DFT results

With r²SCAN, we obtain for YAg$_{2}$ScO$_{4}$ (P-3m1) a rms displacement at 298 K (Ag, c) of 0.076 Å, a rms displacement at 298 K (Ag, perpendicular to c) of 0.148 Å, a rms displacement at 298 K (Y, c) of 0.129 Å, a rms displacement at 298 K (Y, perpendicular to c) of 0.065 Å, a rms displacement at 298 K (Sc, c) of 0.090 Å and a rms displacement at 298 K (Sc, perpendicular to c) of 0.075 Å.

With r²SCAN, we obtain for Sc3Hf5N8 (R-3m) a rms displacement at 298 K (Sc, c) of 0.056 Å, a rms displacement at 298 K (Sc, perpendicular to c) of 0.056 Å, a rms displacement at 298 K (Hf, c) of 0.051 Å, a rms displacement at 298 K (Hf, perpendicular to c) of 0.051 Å, a rms displacement at 298 K (N, c) of 0.060 Å and a rms displacement at 298 K (N, perpendicular to c) of 0.060 Å.